Calculated properties

According to r2SCAN+rVV10, an unsupported 6-cation-layer slab model of the rutile (P42/mnm) TiO2 (110) surface (dopants in the surface cation layer: 1 Y for Ti and 1 interstitial H in a bare 2×1 cell of 38 Å²) (remark: not checked against measurements) has a solution energy (taking up bixbyite Y2O3 and H2O and giving off rutile TiO2) of 0.082 eV per Y and a vacuum-level step change ΔΔE_vac (doped minus undoped, dopant side minus opposite side) of -1.24 eV.
According to rev-vdW-DF2//r2SCAN+rVV10, the reaction Zr* + 4 F* + 2 NH3(g) → ZrF2(NH2)2(g) + 2 HF(g) at the added Zr atom (originally bonded to 6 F) on β-ZrF4(100) + 1 ZrF4 unit (1.54 nm² surface cell) (remark: r2SCAN+rVV10 missed its lab check on which materials etch) has a ΔE_rxn per atom removed (overall reaction) of 3.80 eV.
According to DFT-PBEsol, the band of the bend of OH bonded to Si (one mode per cell) at the reacting site before the step O-H* + (O)2HfCl2* → (O)3HfCl* + HCl (earlier: HfCl4 binds at O-H and loses Cl as HCl, then the grafted group loses Cl as HCl to another O-H) on amorphous SiO2 with 4.1 OH/nm² (cell area 1.5 nm²) (remark: not checked against measurements; one small patch, and a learned potential made the glass) has an IR intensity per cell from the dynamic dipole normal to the surface of 22 km/mol.
According to r2SCAN+rVV10, perovskite-type BaTiO3 in which yttrium replaces 1 of the titanium atoms and fluorine replaces 1 of the oxygen atoms in 8 formula units (minimum-energy configuration among those sampled, fully optimized, P1 symmetry, a ≤ b ≤ c in pseudocubic notation) (remark: not checked against measurements; includes local shifts around the defects) has an average polar displacement of Ti along b of 0.069 angstrom and a mean polar off-centring of titanium along the c axis of 0.146 angstrom.
According to DFT (r2SCAN), a Ga atom (bonded to 5 O; 3.30 Å from the defect) at an O vacancy (charge +2; the missing O was bonded to 2 In and 1 Ga; nearest metals Ga at 2.0 Å, In at 2.1 Å, In at 2.5 Å, In at 3.0 Å and In at 3.2 Å) in indium gallium oxide (amorphous, 1 In per 2 Ga) (remark: such values missed their lab check; a learned potential made the glass) has a ⁷¹Ga quadrupole coupling C_Q (eQV_zz/h) of 16.0 MHz and an electric field gradient asymmetry parameter of 0.54.
At the r2SCAN on HSE06 geometries level, a complex of lithium at an interstitial site and a scandium-for-hafnium substitution in m-HfO2 (charge +1, spin 1/2, about C1 symmetry, nucleus: O with 3 Hf at 2.03 to 2.18 Å, 2.79 Å from the atom with the most spin) (remark: the sign means little, as η is near 1) shows a ¹⁷O quadrupole coupling constant of 1.17 MHz.
At the PBE0-D3(BJ)//ωB97X-D3(BJ) level, the gas-phase ligand exchange Rh(C2H4)2(acac) + SiH3N(CH3)2 → Rh(N(CH3)2)(C2H4)2 + SiH3OC(CH3)(CHC(CH3)(O)) (acac: acetylacetonate) (remark: not checked against measurements) shows a H(TS) − ΣH(isolated starting reactants) at 298 K for step 1 of 2 on the singlet path of 58.1 kJ mol⁻¹.
At the PBEsol on r2SCAN geometries level, one impact of a neutral 15 eV Ar atom on Si(100)-(2×1) with H-saturated dimers (1 H on each dimer Si) (incident along the normal, aimed at a point 0.1 Å from the middle of the widest gap between the top atoms, on a line that passes 1.91 Å from Si 1.2 Å below the top and 0.15 Å from Si 2.5 Å below the top, slab at 0 K, at maximum force on the projectile) (remark: not checked against measurements; one trajectory, not a mean) shows a potential energy relative to the slab at rest and the projectile at infinity of 8.56 eV.
At the DFT (r2SCAN) level, an In atom (bonded to 6 O; 3.66 Å from the defect) at an O vacancy holding one H (charge +1; as H on metal; the missing O was bonded to 1 In, 1 Ga and 1 Zn; nearest metals Ga at 1.7 Å, In at 2.0 Å, Zn at 3.2 Å, Ga at 3.2 Å and In at 3.7 Å) in a-In–Ga–Zn–O with cation ratio In:Ga:Zn = 3:2:1 (remark: not checked against measurements; a learned potential made the glass; includes a lasting rearrangement of the glass; without the cell's charged background, about 0.2 eV higher per unit of positive charge; with the core hole its sign may differ) shows an initial-state In 1s core-level shift (CLS) from the mean In binding energy in the defect-free film of 0.01 eV and a ΔEB(In 1s, initial state) with respect to the same site in the defect-free cell of 0.18 eV.
According to DFT (r2SCAN), a Zn atom (bonded to 4 O; 3.60 Å from the defect) at interstitial H (charge -1; as H on metal; nearest metals Ga at 1.5 Å, Zn at 2.2 Å, Ga at 2.7 Å, Ga at 3.0 Å and Ga at 3.3 Å) in gallium zinc oxide (amorphous, 5 Ga per 1 Zn) (remark: such values missed their lab check; a learned potential made the glass; usually not the lowest form at this charge; includes a lasting rearrangement of the glass) has a nuclear quadrupole coupling constant C_Q of ⁶⁷Zn of -10.9 MHz and an electric field gradient asymmetry parameter of 0.73.
At the r2SCAN-D4//ωB97X-D3(BJ) level, Ta(NH2)2Br3 + NH3 → Ta(NH2)3Br2 + HBr (gas-phase protonolysis) (remark: the same calculation in ωB97M-V missed its lab check on transition metals' reaction enthalpies) shows an enthalpy of reaction at 298 K of 53.9 kJ mol⁻¹.
According to PBE0-D3(BJ)/SMD//B3LYP-D4 with 12 explicit outer waters, H⁺ release from aqueous [Pb(HSO4)(H2O)6]⁺ yielding dissolved [Pb(SO4)(H2O)3] plus 3 H2O (ligand, in any protonation state: sulfate) (remark: the same calculation in ωB97M-V/SMD missed its lab check; the method's mean absolute error on like measurements is 2.2 log units) has a pKa value at 25 °C of -0.2.
According to binary-encounter-Bethe (BEB) theory on G0W0 levels//ωB97X-D3(BJ), gaseous SnMeF (name: fluoro(methyl)tin) (remark: not checked against measurements) has a Maxwellian EII rate coefficient at kT_e = 2 eV of 3.1e-16 m³/s, a Maxwellian EII rate coefficient at kT_e = 3 eV of 2.2e-15 m³/s, a Maxwellian EII rate coefficient at kT_e = 5 eV of 1.3e-14 m³/s and a Maxwellian EII rate coefficient at kT_e = 10 eV of 6.2e-14 m³/s.
At the rev-vdW-DF2//r2SCAN+rVV10 level, the etch step (*Sb)2(*SbCl)GaCl → the surface without it + GaCl(g) (GaCl leaving; once the site has reacted with 1 Cl2) on adsorbate-free GaSb(110) (1.58 nm² surface cell) (remark: not checked against measurements) shows a reaction energy including product desorption of 1.41 eV and a product desorption energy of 0.82 eV.
According to r2SCAN+rVV10//rev-vdW-DF2, adsorbed CH2CCHCCH on Al-terminated NiAl(100) (remark: the same calculation in rev-vdW-DF2 missed its lab check) has an adsorption energy (negative values indicate binding) of -4.85 eV and an energy of formation from CH4(g) and H2(g) of 5.49 eV.
At the r2SCAN with semicore states level, an O atom (bonded to 4 Zn at 1.80 to 2.25 Å) in gallium zinc oxide (amorphous, 1 Ga per 5 Zn) (pristine, quenched model 3) (remark: such values missed their lab check; a learned potential made the glass; the sign means little, as η is near 1) shows a ¹⁷O quadrupole coupling constant (C_Q) of 2.57 MHz.
According to PBEsol + Landauer transport, H at the Σ11 (332)[1-10] symmetric tilt grain boundary in fcc Cu (interstitial, 0.83 solute atoms per nm²) (remark: the same calculation in r2SCAN missed its lab check on pure metals' clean boundaries; may not be converged) has a solute contribution to the specific grain boundary resistance of 0.014 fΩ m², a specific resistance of 0.195 fΩ m², a mean electron reflectance of 18.0 % and an area-normalized Landauer conductance of 0.9201 ×10¹⁵ S/m².
According to DFT (r2SCAN), a potassium-for-molybdenum substitution in MoC (P-6m2) has a partial charge on potassium from Bader analysis of 0.57 e, a K site moment, m(K) of 0 μB, a relaxation volume ΔV_rel of 9.5 Å^3, a shortest potassium-carbon distance of 2.42 angstrom and a shortest potassium-molybdenum distance of 2.83 angstrom.
According to r2SCAN on HSE06 geometries, a complex of a magnesium-for-aluminum substitution and a gallium-for-aluminum substitution in corundum (Al2O3) (charge 0, spin 1/2, about C1 symmetry, nucleus: Ga with 5 O at 1.84 to 2.08 Å, part of the defect, 2.33 Å from the atom with the most spin) has a ⁶⁹Ga quadrupole coupling constant of 24.7 MHz and a site spin magnetisation (Voronoi-cell integration) of -0.001 electrons.
At the r2SCAN+rVV10 level, diffusion of the interstitial C in bulk C54 TiSi2 (remark: the same calculation in r2SCAN missed its lab check) shows an Em of 0.99 eV.
At the DD-r2SCAN level, a germanium-for-phosphorus substitution in cubic InP (F-43m) (total magnetic moment 1 μB for q = 0 and 0 μB for q = -1) shows a configuration coordinate displacement ΔQ for the 0/-1 transition of 2.21 amu^½ Å and a max. atomic displacement, 0/-1 of 0.09 angstrom.
At the rev-vdW-DF2 level, the reaction Si2Cl6* → SiCl2SiCl3* + Cl* on Si-terminated tetragonal MoSi2(112) precovered with 3.0 (Cp) per nm² (surface cell area 1.65 nm²) (remark: this method missed its lab check on clean surfaces' barriers; the layer rearranges into a higher form than its reference, and a lower one may exist; the search may have missed a lower arrangement of the layer) shows an energy barrier for the surface reaction from the adsorbed initial state of 1.00 eV and an Ea,app (from the gas-phase reactant) of 0.39 eV.
According to hybrid DFT (HSE06), a complex of the nitrogen vacancy and a magnesium-for-aluminum substitution in w-AlN (charge +1, spin 1/2, about Cs symmetry, nucleus: Mg with 3 N at 1.99 to 2.01 Å, part of the defect, 3.33 Å from the atom with the most spin) (remark: the isotropic part lacks core polarization) has a ²⁵Mg isotropic hyperfine coupling constant of -7.67 MHz and an anisotropic ²⁵Mg hyperfine coupling constant b (A∥ = a + 2b) of -1.87 MHz.
According to DFT-PBEsol, the band of the symmetric C-H stretch of CH3 bonded to N (6 modes per cell) at the reacting site after the step C-H* + Hf(NMe2)4 → C-Hf(NMe2)3* + HNMe2 on H-terminated diamond(111) (one H per surface C atom) (cell area 0.9 nm²) (remark: not checked against measurements; the product may have lower forms; rough, from few k-points) has an in-plane infrared intensity Ix + Iy per cell of 900 km/mol.
At the hybrid DFT (HSE06) level, N on O's site in cubic Sc2O3 (Ia-3) (net spin 1 μB at charge +4 and 2 μB at charge +3, in a metastable form at charge +4) (remark: may be a broken-symmetry spin state; one charge is never the lowest (negative U); an unsure charge correction; one charge would lose its carrier to a band) shows a configuration coordinate displacement ΔQ for the +4/+3 transition of 2.11 amu^½ Å and a max. atomic displacement, +4/+3 of 0.24 angstrom.
At the ωB97X-D3(BJ) level, the reactant complex of the gas-phase ligand exchange Ni(CH2CHCH2)Cp + Ga(CH3)3 → Ni(CH3)Cp + Ga(CH2CHCH2)(CH3)2 (spin singlet) shows a ΔS with respect to the free reactants at 298 K and 1 bar of -182.8 J/(mol K) and a sum of Hirshfeld charges on the atoms of the first reactant of 0.11 e.
According to HSE06 on r2SCAN geometries, an O atom (of a hydroxyl; neighbours Ga at 2.05 Å (which has 6 O), Ga at 2.12 Å (5 O), In at 2.25 Å (5 O); H at 0.972 Å; 0.97 Å from the defect) at an O vacancy holding two H (charge +2; as one H on metal and a hydroxyl; the missing O was bonded to 2 In and 2 Ga; nearest metals Ga at 1.9 Å, Ga at 2.4 Å, In at 2.5 Å, In at 3.0 Å and In at 3.4 Å) in a-In–Ga–Zn–O with cation ratio In:Ga:Zn = 2:3:1 (remark: such values missed their lab check; a learned potential made the glass) has a ¹⁷O quadrupole coupling constant (C_Q) of -5.21 MHz and an electric field gradient asymmetry parameter of 0.58.
According to RPBE, a regular Al–O bond near the Al2O3/GaN(0001) interface (1.1 Å into the amorphous Al2O3 from interface 2, the N face, (000-1), of GaN against Al2O3, total charge 0, reaction: among the atoms of Al-O + HF, a step that breaks Al-O and O-H and forms Al-O and O-H) (remark: one path at one site in one model; a more direct path may be much lower; more than one step, with one saddle converged; not checked against measurements) has an apparent activation energy relative to the separated neutral site and gas-phase HF of 3.12 eV.
According to optB88-vdW//rev-vdW-DF2, CH2CHCCH on Rh(100) (remark: the same calculation in rev-vdW-DF2 missed its lab check on binding energies) has an adsorption free energy in the harmonic approximation at 200 °C and 10 Pa of -2.50 eV, an adsorption free energy in the harmonic approximation at 300 °C and 10 Pa of -2.20 eV and an adsorption free energy in the harmonic approximation at 400 °C and 10 Pa of -1.90 eV.
At the DFT (r2SCAN) level, a hafnium-for-silicon substitution in Ni2Si (Pnma) shows a partial charge on hafnium from Bader analysis of 1.56 e, a Hf site moment, m(Hf) of 0 μB, a relaxation volume ΔV_rel of 10.0 Å^3, a shortest hafnium-nickel distance of 2.45 angstrom and a shortest hafnium-silicon distance of 3.01 angstrom.
At the HISS level, interstitial H in amorphous In-Nb oxide (In:Nb = 5:1) (mean over sites, Fermi level at the conduction band minimum, against ½H2) (remark: a learned potential made the glass; not checked against measurements; single trapped electrons weren't searched, and may be lower in hybrids) shows a formation energy in charge state +1 of -0.32 eV and a formation energy E_form at net charge -1, using only hydride-type structures at net charge -1 of 0.61 eV.
At the ωB97X-D3(BJ) level, the gas-phase protolysis Sn(OH)3Cl + H2O → Sn(OH)4 + HCl shows a Sn–Cl interatomic distance for the bond that reacts in the first reactant of 2.29 angstrom, a first-reactant Mayer bond order for the Sn–Cl bond that undergoes reaction of 1.00, a Hirshfeld stockholder charge of the first reactant's tin atom of 0.76 e, a R_H–O (reacting bond in reactant 2) of 0.96 angstrom and a MBO(H–O) for the reacting bond in the second reactant of 1.00.